Q: What does r²SCAN+D3(BJ) give for monoclinic SnCuAg$_2$ [P2$_1$/m, monoclinic] (remark: doubtful: it includes the strain energy of another functional's geometry)?
A: The formation energy from the elements is 0.05 eV atom⁻¹.

Q: What does r²SCAN+rVV10 give for trigonal Ga$_2$Au$_2$SSe$_3$ [P3m1, trigonal]?
A: The DOS within ~0.2 eV of E$_F$ is 0.321 states/eV per atom.

Q: What does SevenNet-l3i5 (machine-learned potential) give for CdAlGaTe4 [I-4]?
A: The arithmetic mean of the Voigt and Reuss shear moduli is 13.99 GPa, the E$_{VRH}$ is 35.20 GPa, the elastic modulus C$_{11}$ is 33.51 GPa, the elastic modulus C$_{12}$ is 14.62 GPa, the elastic modulus C$_{13}$ is 21.10 GPa and the elastic modulus C$_{33}$ is 41.85 GPa.

Q: What does HSE06@PBE give for a freestanding sheet of BiSb$_3$Se$_6$ (+1.5% biaxial strain in its plane)?
A: The theoretical min. direct gap is 1.267 eV.

Q: What does PET-OMAD-S (machine-learned potential) give for V2H [C2/m] (+3% biaxial strain in the (001) plane, other dimensions held)?
A: The E$_{strained}$ − E$_{unstrained}$ is 19.86 meV per atom and the average in-plane stress (σ$_{xx}$ + σ$_{yy}$)/2 (tensile > 0) is 10.88 GPa.

Q: What does DFT (PBE) give for monoclinic Al$_3$In$_3$Sb$_3$PAs$_2$ [Cm, monoclinic] (at 0.5 GPa)?
A: The volume per atom is 28.9 Å^3/atom.

Task: estimate the SevenNet-l3i5 (machine-learned potential) result for NiCuAl3 [P-3m1].
Answer: lowest optical phonon frequency at Γ (imaginary shown as negative) 74.38 cm-1

Task: estimate the optB86b-vdW result for tetragonal Ge$_2$SiC [P$\bar{4}$m2, tetragonal] (+2% biaxial strain in the (100) plane, other dimensions held).
Answer: DOS within ~0.2 eV of E$_F$ 0.077 states/eV per atom, E$_{strained}$ − E$_{unstrained}$ 10.21 meV per atom and average in-plane stress (σ$_{xx}$ + σ$_{yy}$)/2 (tensile > 0) 4.782 GPa

Q: What does DFT-LDA give for a freestanding sheet of CdGeBr$_6$?
A: The VBM depth below vacuum is 7.00 eV.

Q: What does MACE-MPA-0 (machine-learned potential) give for trigonal Ge$_{11}$Si [P3m1, trigonal]?
A: The formation energy from the elements is 0.01 eV atom⁻¹.

Q: What does rSCAN give for rhombohedral ZrAl$_2$SrO$_6$ [R32, rhombohedral]?
A: The theoretical min. direct gap is 3.929 eV.

Q: What does DFT (PBEsol) give for rhombohedral Zn$_3$Mg$_4$O$_7$ [R$\bar{3}$m, rhombohedral] (+0.75% uniaxial strain along [0001])?
A: The theoretical E$_{gap}$ is 2.68 eV.